At the r2SCAN level, an H atom (neighbours In at 1.81 Å (which has 5 O), Zn at 1.81 Å (4 O); nearest O at 2.63 and 2.86 Å) at an O vacancy holding one H (charge 0; as H on metal; the missing O was bonded to 1 In, 1 Ga and 1 Zn; nearest metals Zn at 1.7 Å, In at 2.0 Å, Ga at 2.4 Å, Ga at 3.4 Å and Ga at 3.6 Å) in InGaZnO4 (amorphous, quench rate = 3 K/ps) (remark: not checked against measurements; a learned potential made the glass; this form is never the stable one in HSE06) shows an isotropic ¹H hyperfine coupling of 7.1 MHz, a principal ¹H hyperfine value (smallest in size) of 6.1 MHz, a principal ¹H hyperfine value (middle in size) of 6.6 MHz and a principal ¹H hyperfine value (largest in size) of 8.7 MHz.